Simulation summary

| compound | case | method | remark | result |
|---|---|---|---|---|
| surface reaction CH3CH2CHCH2_ads → CH3CHCHCH2_ads + H_ads on single-crystal Ir(211) | - | RPBE//rev-vdW-DF2 | not checked against measurements | reaction energy E_rxn, non-interacting separate adsorbates -0.80 eV |
| freestanding (111)-oriented ZrO2 thin film 5 cation layers thick, cut from the ferroelectric orthorhombic Pca2_1 phase | polar axis c, with 1 × (O²⁻ added on the positive face and O²⁻ taken off on the negative face) per 46 Å² cell | r²SCAN+rVV10 | not checked against measurements | ratio of mid-film to bulk polar displacement along the bulk polar direction 185 %; magnitude of the in-plane cation–anion polar displacement at the film center 0.430 Å; u_cation − u_anion at the slab center, projected on the normal pointing to the positive face 0.321 Å |
| gaseous CoBr(CO)3⁺ | doublet, cation of: bromotricarbonylcobalt | ωB97M-V//ωB97X-D3(BJ) | a ground state's spin is unsure | electronic energy difference E(quartet) − E(doublet) -0.08 eV |
| the reaction NH3* + F* → NH2* + HF* on Cu(111) | - | harmonic transition-state theory on rev-vdW-DF2 | this method missed its lab check on barriers | log10 k_fwd (s⁻¹ per site, unit coverages) at 200 °C 5.5; log10 k_fwd (s⁻¹ per site, unit coverages) at 300 °C 6.7; log10 k_fwd (s⁻¹ per site, unit coverages) at 400 °C 7.5; log10 kb (s⁻¹ per site, unit coverages) at 300 °C 12.0 |